{"formula": "Cd2HgF6", "sg": "Immm", "xc": "PBEsol", "lowest zone-center optical phonon frequency (negative if imaginary) [cm^-1]": 75.68}
{"formula": "Sb2SSeTe", "sg": "R3m", "xc": "MACE-MPA-0+D3(BJ) (machine-learned potential)", "lowest zone-center optical phonon frequency (negative if imaginary) [cm^-1]": 58.37}